DFT results

compound  symmetry  case  functional  result
ordered Ba0.875Ca0.125O2  I4/mmm  -  r²SCAN  volume 16.1 Å³/atom
MnFe5Si4  R-3m  (0001) surface  r²SCAN  work function 4.46 eV
MgSnS2  R-3m  -  r²SCAN+rVV10  net magnetic moment 0.00 μB/atom
BaCo2F6(311) surface  Fm-3m  -  r²SCAN  surface energy 0.60 J/m2
Hf2Rh2SnTe  P-4m2  -  r²SCAN  density 10.90 g/cm³; energy above competing phases -42 meV/atom; cohesive energy 5.81 eV/atom
CaCo2Si2  Pnma  -  r²SCAN  volume 15.7 Å³/atom
CuHg2Ga(100) surface  I4/mcm  -  r²SCAN  work function 4.22 eV
Sr13YCu27PdO28  P1  -  B3LYP  computed band gap 2.74 eV
ThNF  Pnma  -  optB86b-vdW  formation energy -2.96 eV/atom
Pm2O3  C2/m  -  r²SCAN  volume 15.3 Å³/atom
Ba5BeTa24O66  P1  compare: mixture  LDA against the same mixture relaxed again  energy in LDA above the mixture of its competing phases 4 meV per atom
AgGa5S8  P-4  -  r²SCAN+rVV10  bulk modulus 52 GPa
ZnSn3O7  P-1  -  r²SCAN  density 6.85 g/cm³; cohesive energy 4.59 eV/atom
Ti6TaSnO(012) surface  Pmn2_1  -  r²SCAN  surface energy 2.00 J/m2
CsCuSc2Se4  Cmcm  -  r²SCAN+rVV10  net magnetic moment 0.00 μB/atom
Mo2SiS6  Cmm2  -  r²SCAN+rVV10  bulk modulus 34 GPa